Computed values

Crystal; System; Theory; Result
clean Si(001)-2×1; neutral As atom on Si's site, 2.36 nm² cell; r2SCAN+rVV10; "mean length of the As atom's bonds to the host (in the sixth atomic layer) 2.42 Å; mean length of the As atom's bonds to the host (in the ninth atomic layer) 2.42 Å"
hydrogen-passivated germanium (001) surface with 2×1 periodicity; neutral As atom on Ge's site, 1.28 nm² slab cell; r2SCAN+rVV10; "mean length of the As atom's bonds to the host (in the sixth atomic layer) 2.50 Å; mean length of the As atom's bonds to the host (in the ninth atomic layer) 2.50 Å; mean length of the As atom's bonds to the host (in the top atomic layer, without that site's H) 2.49 Å"